Simulation summary

DFT (PBEsol) predicts that a silicon-on-antimony substitution (site 2 of 2) in In$_4$PAsSb$_2$ in Cm (12.5% Si-doped, at a (001) biaxial strain of +3% (ordered structure's axes)) has an a-axis lattice constant of 15.15 angstrom, a b lattice parameter of 4.552 angstrom, a c of 7.369 angstrom, a mean dopant-site bond length (CN = 4) of 2.595 angstrom and a relative variation of the volume per atom of -1.630 %.
DFT (r2SCAN) gives the (010) surface of PtPdTe4 in P21/c (6.8 Å film) (remark: doubtful: this method may have relaxed the cell to another structure than the given one) an ionization potential of 5.23 eV.
PET-OMAD-S (machine-learned potential) gives a neutral palladium vacancy in orthorhombic palladium monogermanide (32-atom simulation cell, Ge-rich chemical potentials) a ΔE$_f$ of 0.65 eV.
PET-OMat-S+D3(BJ) (machine-learned potential) gives the (100) facet of Pt$_3$Ti$_3$Ge$_2$Si in I-4m2 (film thickness 6.3 Å) a surface energy σ of 2.45 J m-2.